Computed values

HSE06 (relaxed in HSE06) + transition-state theory with r2SCAN prefactors run on single H2 molecule in an interstitial position in amorphous 1:2 Ga-Zn oxide, mean over sites beside voids (remark: a learned potential made the glass; not checked against measurements) finished: log10 of the lowest-barrier hop rate per second for H2 migration, charge 0, at 100 °C = -0.1, log10 of the lowest-barrier hop rate per second for H2 migration, charge 0, at 250 °C = 3.4, log10 of the lowest-barrier hop rate per second for H2 migration, charge 0, at 400 °C = 5.3
PBEsol on HSE06 geometries run on monoclinic HfO2(001) on amorphous SiO2, interstitial H (charge -1; 4.5 Å into the monoclinic HfO2 from the interface; nearest its centre are H at 0.0 Å, Hf at 2.0 Å and Hf at 2.1 Å) in a stack (remark: atoms' shifts narrowly missed their lab check; one small model of the interface) finished: defect-induced Hf 4f core-level binding-energy shift without final-state effects, for an individual atom 2.0 Å from the defect centre = -0.34 eV, defect-induced Hf 4f core-level binding-energy shift without final-state effects, for an individual atom 2.1 Å from the defect centre = -0.25 eV, defect-induced O 1s core-level binding-energy shift without final-state effects, for an individual atom 2.1 Å from the defect centre = -0.47 eV, defect-induced ΔE_B(O 1s) (initial state, averaged over 2 atoms 2.2 Å from the defect center) = -0.24 eV, defect-induced O 1s core-level binding-energy shift without final-state effects, for an individual atom 2.3 Å from the defect centre = -0.12 eV, defect-induced Hf 4f core-level binding-energy shift without final-state effects, for an individual atom 2.3 Å from the defect centre = -0.24 eV
rev-vdW-DF2//r2SCAN+rVV10 run on α-cristobalite SiO2(101) surface with a single-silanol density of 4.9 nm⁻², reaction O-SiH2I* + OH → O-SiH2(OH)* + I (ligand's substitution by a radical; following O-H* + SiH2I2 → O-SiH2I* + HI; the grafted Si is bonded to one O of the surface), 1.63 nm² cell (remark: not checked against measurements) finished: energy change on going from the separated reactants to the separated products = -2.18 eV, reaction energy at the most stable site found, from separated reactants to separated products = -2.41 eV, energy of the adsorbed products relative to the separated reactants, before desorption = -2.41 eV, energy required to desorb the gaseous product = 0.23 eV
r2SCAN ΔSCF on r2SCAN+rVV10 geometries run on clean (100) surface of silicon with p(2×2) ordering of buckled dimers, N atom (bonded to 2 C and Si, and to Si of the surface) of intact adsorbed SiH3(NEt2), coverage 0.85 per nm² (remark: its lab check passed, but had no case like this; at best metastable, as a reacted form is lower) finished: BE(N 1s) relative to E_vac of the surface prior to adsorption (single-line experimental calibration) = 404.91 eV
r2SCAN on r2SCAN+rVV10 geometries run on gaseous dicobalt hexacarbonyl tert-butylacetylene (CCTBA), C atom (bonded to 2 C and 2 Co), isolated molecule finished: Bader charge on C in the ground state = -0.23 e, final-state Bader charge of C, including the core-hole charge = -1.18 e
PBEsol ΔSCF on r2SCAN geometries run on sandwich of non-crystalline Al2O3 between TiN(001) slabs (oxygen content raised by 5.2 atoms per nm²), N atom (bonded to 1 N at 1.35 Å and 3 Ti at 1.94 to 2.20 Å; bonded to the added N; in the electrode's outer plane) at interstitial N (1.0 Å outside the electrode's outer plane) in a stack (remark: atoms' shifts narrowly missed their lab check; one small model of the interface; the stack has a lower, rebuilt form; includes a wider rearrangement of the stack; atoms move off their sites) finished: N 1s binding energy shift with respect to the same atom without the defect = 1.35 eV, N 1s initial-state shift referenced to the same atom without the defect = 1.17 eV, N 1s chemical shift due to final-state effects, relative to the same atom in the defect-free system = 0.18 eV
ωB97X-D3(BJ) run on gaseous PtH(CH3)2(OH) finished: magnitude of the dipole moment = 2.40 D
RPBE//rev-vdW-DF2 run on CF3C(O)CC(O)CF(O)O(ads) → CF3C(O)CCO(ads) + OCFO(ads) on Cu(111) (remark: not checked against measurements) finished: Δ_rE for separately adsorbed species = -2.13 eV
r2SCAN+rVV10 run on Cl-adsorbed AlN(10-10) (θ = 6.5 Cl/nm², initially adsorbate-free surface), 0.93 nm² cell (remark: a rebuilt layer, which a real surface needn't reach) finished: vacuum-level shift ΔE_vac from the unmodified surface, with the slab-interior potential as reference = 1.64 eV
PBEsol on r2SCAN geometries run on NiAl [Pm-3m, cubic], scandium on an aluminum site at an antiphase domain boundary lying on (112), with a shift of 1/2[11-1] (remark: not checked against measurements) finished: segregation energy at the site closest to the fault plane (negative = bound) = -0.264 eV
optB88-vdW//rev-vdW-DF2 run on VSi2 (10-13) [P6222, hexagonal], outer planes as cut: Si2/Si/V2/Si at depths of 0.0/0.3/0.6/1.0 Å (remark: not checked against measurements) finished: work function Φ = 5.0 eV; vs expt.: VSi2 (P6222): work function = 3.2 eV (298 K)
scalar-relativistic PBE0 run on free pair of neutral silicon and chromium atoms, lowest electronic state found, classical scattering by the repulsive part of the potential, by centre-of-mass energy (remark: not checked against measurements) finished: diffusion cross-section Q⁽¹⁾ at E = 100 eV = 3.03 Å², diffusion cross-section Q⁽¹⁾ at E = 300 eV = 1.80 Å², diffusion cross-section Q⁽¹⁾ at E = 1000 eV = 0.825 Å², diffusion cross-section Q⁽¹⁾ at E = 3000 eV = 0.371 Å²
ωB97M-V//ωB97X-D3(BJ) run on reactant complex of the gas-phase oxygen transfer RhCl(CO) + N2O → RhOCl(CO) + N2, triplet (remark: not checked against measurements) finished: ΔH(298 K) relative to separated reactants = -23.8 kJ/mol
r2SCAN+rVV10//rev-vdW-DF2 run on dissociation of adsorbed NiI into adsorbed Ni and adsorbed I on Ni/Si-terminated NiSi(111) (remark: the same calculation in rev-vdW-DF2 missed its lab check) finished: activation energy from the adsorbed reactant = 0.49 eV
HISS run on nitrogen substituting for oxygen in amorphous indium gallium zinc oxide (In:Ga:Zn = 5:1:6), at an O site originally bonded to Zn at 1.97 Å, In at 2.05 Å, In at 2.12 Å, Zn at 2.33 Å (remark: a learned potential made the glass; not checked against measurements, and a related check on crystals missed; a single hole may be bound too weakly; one site in one model) finished: (+/0) CTL below the CBM = 1.22 eV, (0/−) CTL below the CBM = 0.96 eV, (+/0) CTL above the VBM = 1.81 eV, (0/−) CTL above the VBM = 2.07 eV
ωB97M-V//ωB97X-D3(BJ) run on loss of a neutral H atom from gaseous InH⁻ to give In⁻ (remark: not checked against measurements; an atom's spin-orbit lowering may be too small) finished: dissociation energy D_0 = 2.50 eV
r2SCAN+rVV10//rev-vdW-DF2 run on reaction Ru(PhEt)* → Ru* + PhEt* on Ru(10-11), PhEt: ethylbenzene (remark: the same calculation in rev-vdW-DF2 missed its lab check; close to its periodic image, so may depend on the cell's size; DFT didn't follow the whole path) finished: activation energy from the adsorbed reactant = 1.01 eV
rev-vdW-DF2 run on Ir(MeCp)(chd) adsorbed on Ir(111) precovered with 1.2 (MeCp) per nm², 1.61 nm² cell, chd: 1,3-cyclohexadiene (remark: this method missed its lab check on clean surfaces) finished: adsorption energy (negative values indicate binding) = -0.88 eV
optB88-vdW//rev-vdW-DF2 run on surface reaction CH3(ads) → CH2(ads) + H(ads) on the Mo/N-terminated (001) plane of β-Mo2N (remark: not checked against measurements) finished: Δ_rE for separately adsorbed species = -0.08 eV
B3LYP-D4/C-PCM run on aqueous cleavage of the Si-O bond of Si(CH(CH3)2)(OH)2-OSiH3 (a cluster model of a low-k film or a silane's monolayer) by F⁻, 3 further explicit waters, etchant at 1 mol/L, associative path (remark: this method missed its lab check) finished: free energy difference at 25 °C between the two points that fix the ωB97M-V barrier (upper minus lower) = 87.4 kJ/mol
DD-PBE0 on HSE06 geometries run on zincblende SiGe, silicon monovacancy neighboring a hydrogen interstitial defect (V_Si–H_i), an ordered alloy, charge -2, spin 1/2, about Cs symmetry, nucleus: Si with 4 Ge at 2.41 to 2.47 Å, 2.47 Å from the atom with the most spin, mean of 2 alike (remark: the isotropic part lacks core polarization) finished: isotropic HFCC of ²⁹Si = -47.2 MHz, anisotropic HF interaction constant b for ²⁹Si (defined by A∥ = a + 2b) = -6.60 MHz
ωB97M-V//ωB97X-D3(BJ) run on gaseous Mo(CO)6, name: hexacarbonylmolybdenum finished: C 2p character of the excess-electron orbital in the relaxed anion = 54 %, O 2p character of the excess-electron orbital in the relaxed anion = 26 %, Mo 4d character of the excess-electron orbital in the relaxed anion = 8 %, C 2s character of the excess-electron orbital in the relaxed anion = 5 %, contribution from outside the free atoms' occupied shells to the extra electron's orbital in the optimised anion = 6 %, r_rms (added-electron orbital, anion at its optimized geometry) = 2.3 Å
r²SCAN run on a Si dangling bond (backed by three Si) near the interface of Al2O3 on Si(001), 0.9 Å into the Si from interface 1, the upper (001) face of Si against Al2O3, total charge 0, reaction: Si-H + HF → Si-F + H2 (remark: one path at one site in one model; the bonds that change differ from those named; not checked against measurements) finished: E_a,fwd = 1.80 eV, E_a,rev = 1.84 eV, energy difference between final and initial states, E_f − E_i = -0.04 eV
r²SCAN run on alpha-Al2O3 [R-3c, rhombohedral], chlorine substituting for oxygen neighboring silicon substituting for aluminum (ClO–SiAl), charge 0 (remark: such values missed their lab check) finished: O 1s XPS binding energy shift from the pristine host (initial-state approximation, one atom 3.9 Å away from the defect center) = 0.47 eV